Computed values

According to AM05, VS [Cmcm, #63] (lattice parameters set to VSe values) has a magnetic moment of 0.0 μ_B/atom.

According to DFT-PBEsol, Rh₅Co₇ [P3m1, #156] has a magnetic moment of 1.2 μ_B/atom.

At the WC level, CdMnO3 [I4/mcm] (on the lattice of CdTiO3) shows a magnetic moment of 0.6 μ_B/atom.

At the vdW-DF-cx level, ScMn₂Ga₄ [I4/mmm, #139] shows a magnetic moment of 0.6 μ_B/atom.

At the DFT (LDA) level, VAu₂ [Cmcm, #63] shows a magnetic moment of 0.0 μ_B/atom.

According to DFT-r2SCAN, Ru₆CoNi₃ [P4mm, #99] (lattice parameters set to Fe₆CoNi₃ values) has a magnetic moment of 0.1 μ_B/atom.

At the TASK level, CaMgMnGa2 [P4/mmm] shows a magnetic moment of 0.4 μ_B/atom.

At the DFT-r2SCAN level, Mn₂Fe₃Al₄ [P-3m1, #164] (pressure: 12 GPa) shows a magnetic moment of 1.3 μ_B/atom.

In experiments on CrBiO3 (C2/c), the saturation moment per atom is 0.01 μB (in a saturating field, approximate weak net moment of antiferromagnet, below 120 K). According to TASK, CrBiO₃ [Pm-3m, #221] (remark: not the ground state) has a magnetic moment of 0.6 μ_B/atom.

At the DFT-HSE06 level, MnIr2Al [P4/mmm] shows a magnetic moment of 1.1 μ_B/atom.

At the DFT-PBEsol level, VCrIr₆ [P4/mmm, #123] shows a magnetic moment of 0.2 μ_B/atom.

According to PBEsol+SOC, YbMn₂Ga₂ [I4/mmm, #139] (remark: not the ground state; 4f moments left out) has a magnetic moment of 1.0 μ_B/atom.

According to r²SCAN+rVV10, IrCo₅Pt₂ [Amm2, #38] has a magnetic moment of 1.4 μ_B/atom.

According to DFT-HSE06, MnAu8Cu2 [C2/m] (+1.5% biaxial strain in the (100) plane, other dimensions held) has a magnetic moment of 0.4 μ_B/atom.

At the DFT-PBEsol level, SrNiF₄ [Cmcm, #63] shows a magnetic moment of 0.3 μ_B/atom.

At the DFT-r2SCAN level, Ni₂CoGaO₆ [R3, #146] (+3% biaxial (0001) strain at constant perpendicular cell length) shows a magnetic moment of 0.2 μ_B/atom.